r²SCAN+D3(BJ) gives V(O)[0] (site 3 of 3) in silicon dioxide (SiO2) (Ima2, orthorhombic) (36 atoms per supercell) a calculated largest spacing between adjacent energy levels near the Fermi level of 5.880 eV and a calculated occupied-unoccupied gap of 5.880 eV. In experiments on undoped SiO2 (amorphous), the band gap is 8.9 eV (approximate).